DFT results

TiAlN₂ [I4₁/amd, #141], sulfur trapped by the nitrogen vacancy by r²SCAN (remark: not checked against measurements; the small cell strains the interstitial, raising its energy) => log₁₀ cv for 50% S trapping at 100 °C (cv in vacancies per host atom) -86.7, log₁₀ cv for 50% S trapping at 400 °C (cv in vacancies per host atom) -48.0, log₁₀ cv for 50% S trapping at 800 °C (cv in vacancies per host atom) -30.0
WN [Pm-3m, #221], sulfur trapped by the tungsten vacancy by r2SCAN+rVV10 on rescaled r2SCAN geometries (remark: not checked against measurements; the lowest interstitial has a host atom off its site, which may take a high barrier to reach; in the undisturbed crystal it would dissolve less, bind to vacancies more strongly and perhaps move faster) => log₁₀ cv for 50% S trapping at 100 °C (cv in vacancies per host atom) -49.8, log₁₀ cv for 50% S trapping at 400 °C (cv in vacancies per host atom) -27.9, log₁₀ cv for 50% S trapping at 800 °C (cv in vacancies per host atom) -17.7